{"compound": "CrPd6Zn", "space_group": "Pmmm", "system": "Hg replacing Zn, substitution level 1/4", "method": "HISS", "N(E) within ~0.4 eV of EF [states/eV per atom]": 0.393, "near-EF spin polarization [%]": -36.02, "total magnetization of the cell [Bohr magnetons]": 3.898, "maximum site-projected spin moment [Bohr magnetons]": 3.733}
{"compound": "Cd2Zn8Se7STe2", "space_group": "C2", "method": "LDA", "mh* (harmonic average over directions) [m_e]": 0.539}